First-principles data

When CsCl$_2$ (I4/mmm) is calculated with HSE06 hybrid DFT, the computed band gap E$_g$ is 3.23 eV.
When Rb$_2$Ag$_2$GeS$_4$ (C2/c) is calculated with r2SCAN+rVV10, the computed band gap E$_g$ is 2.36 eV.
We ran HSE06 hybrid DFT on Ba$_{10}$NiTi$_8$NbO$_{30}$ (I4/mmm) and found that its computed band gap E$_g$ is 0.00 eV.
When Pb$_2$CmSbO$_6$ (C2/c) is calculated with r2SCAN meta-GGA, the computed band gap E$_g$ is 2.90 eV.
We ran r2SCAN meta-GGA on AgTa$_2$O$_6$ (C2/m) and found that its computed band gap E$_g$ is 0.49 eV.
When TiRbF4 (P4/mbm, #127) is calculated with HSE06 hybrid DFT, the computed band gap E$_g$ is 3.44 eV.
We ran r2SCAN meta-GGA on CoPdZn$_2$ (P4/mmm) and found that its computed band gap E$_g$ is 0.00 eV.
We ran r2SCAN meta-GGA on Fe4SmP12 (Im-3, #204) (remark: 4f levels left out) and found that its computed band gap E$_g$ is 0.00 eV. Experiment gives it a band gap of 0 eV (a metal, no gap).